Computed values

Q: What does r²SCAN give for an In atom (bonded to 6 O; to 5 O without the defect; 3.12 Å from the defect) at interstitial H (charge -1; as a hydroxyl; nearest metals Zn at 2.4 Å, Zn at 2.4 Å, Zn at 2.5 Å, In at 2.5 Å and In at 3.1 Å) in a-InZnO (In:Zn = 5:1) (remark: such values missed their lab check, which had only other elements; a learned potential made the glass; metals trap two of the electrons, and in HSE06 such forms are almost never as stable as charge +1; includes a lasting rearrangement of the glass)?
A: The QCC C_Q for In-115 is -278 MHz and the electric-field-gradient (EFG) asymmetry η is 0.73.

Q: What does r²SCAN with semicore states give for an In atom (bonded to 6 O at 2.09 to 2.55 Å) in a-InZnO (In:Zn = 2:1) (defect-free, quenched sample 6) (remark: such values missed their lab check, which had only other elements; a learned potential made the glass; the sign means little, as η is near 1)?
A: The QCC C_Q for In-115 is -264 MHz.